DFT (PBEsol) run on TiNbWAl (No. 99), (110) facet, t_film = 9.2 Å finished: computed bandgap energy = 0.00 eV
HSE06 hybrid DFT run on Y2Pd2Au (No. 127) finished: computed bandgap energy = 0.00 eV
MS-PBEl run on TiIrO4 (I41md) finished: computed bandgap energy = 0.00 eV
HSE06 hybrid DFT run on In2Al2SeS3 (Cm) finished: computed bandgap energy = 0.00 eV